C3H5N9O4 [P21/m] was studied in r2SCAN+rVV10, where its electron effective mass along the b axis equals 10 m₀ and its effective mass of electrons at an angle of 6° to the normal of the ab plane equals 40 m₀.

Within r2SCAN, Mg5Sn6 [C2/m] is found to have a perceptual lightness L* of 85, a redness (a*) of 4, a CIELAB b* of -4 and a chroma C* of 5.

C₁₁H₁₁F₃O₄ [C2] was studied in r2SCAN+rVV10, where its mean net atomic charge of C from Bader analysis equals 0.39 e, its mean net atomic charge of H from Bader analysis equals 0.22 e, its mean net atomic charge of O from Bader analysis equals -1.17 e and its mean net atomic charge of F from Bader analysis equals -0.68 e.

NaTlMg₂Cl₈ [P2/m] was studied in r2SCAN shifted to the HSE06 gap, where its optical absorption edge at 1 μm⁻¹ (direct transitions only) equals 3.03 eV, its calculated absorption onset energy minus bandgap equals 0.13 eV, its optical absorption edge at 10 μm⁻¹ (direct transitions only) equals 3.25 eV, its linear absorption coefficient (direct transitions, 589 nm) equals 0.00 per μm and its ideal PCE at 0.5 μm absorber thickness (direct transitions only) equals 4.0 %.